V2Co9Al (P4/mmm)
functional: r²SCAN
per-atom electron population of the occupied V(3d) states: 3.9
mean energy of the filled vanadium 3d states measured from the Fermi level: -2.87 eV
per-atom electron population of the occupied Co(3d) states: 7.8
mean energy of the filled cobalt 3d states measured from the Fermi level: -2.56 eV
per-atom electron population of the occupied Al(3p) states: 2.5
mean energy of the filled aluminum 3p states measured from the Fermi level: -4.43 eV

monoclinic In$_{3}$Co$_{2}$Y$_{2}$ (C2/m)
functional: r²SCAN
per-atom electron population of the occupied In(5p) states: 2.4
mean energy of the filled indium 5p states measured from the Fermi level: -2.86 eV

Ag3ScSb3Se8 (R-3m)
functional: r²SCAN
per-atom electron population of the occupied Ag(4d) states: 9.8
mean energy of the filled silver 4d states measured from the Fermi level: -3.97 eV
per-atom electron population of the occupied Sc(3d) states: 1.6
per-atom electron population of the occupied Sb(5s) states: 1.9
mean energy of the filled antimony 5s states measured from the Fermi level: -8.78 eV
per-atom electron population of the occupied Sb(5p) states: 2.4

tetragonal AlMoTiHf (P4mm)
functional: r²SCAN
per-atom electron population of the occupied Al(3p) states: 2.4
mean energy of the filled aluminum 3p states measured from the Fermi level: -2.52 eV

tetragonal VMg$_{6}$CaO$_{8}$ (P4/mmm)
functional: r2SCAN+U
per-atom electron population of the occupied V(3d) states: 3.6
centroid of the occupied V 3d PDOS (E$_{VBM}$ = 0): -1.26 eV
per-atom electron population of the occupied O(2p) states: 5.4
centroid of the occupied O 2p PDOS (E$_{VBM}$ = 0): -4.66 eV

tetragonal Ca$_{2}$Li$_{2}$CsBr$_{7}$ (I4/mmm)
functional: r2SCAN+rVV10
per-atom electron population of the occupied Cs(5p) states: 6.0
centroid of the occupied Cs 5p PDOS (E$_{VBM}$ = 0): -6.65 eV
per-atom electron population of the occupied Br(4p) states: 5.7
centroid of the occupied Br 4p PDOS (E$_{VBM}$ = 0): -1.22 eV

orthorhombic AlMgY$_{3}$ (Cmcm)
functional: r²SCAN
per-atom electron population of the occupied Y(4d) states: 2.2
mean energy of the filled yttrium 4d states measured from the Fermi level: -1.26 eV
per-atom electron population of the occupied Al(3p) states: 2.7
mean energy of the filled aluminum 3p states measured from the Fermi level: -1.70 eV

Mg2Ag4Ga5 (Immm)
functional: r²SCAN
per-atom electron population of the occupied Ag(4d) states: 9.8
mean energy of the filled silver 4d states measured from the Fermi level: -5.61 eV
per-atom electron population of the occupied Ga(4s) states: 1.3
mean energy of the filled gallium 4s states measured from the Fermi level: -6.45 eV
per-atom electron population of the occupied Ga(4p) states: 2.5
mean energy of the filled gallium 4p states measured from the Fermi level: -3.56 eV